[DFT-r2SCAN] AlGaN2 in P4/nmm, No. 129, at 4 GPa: calculated smallest direct gap = 3.036 eV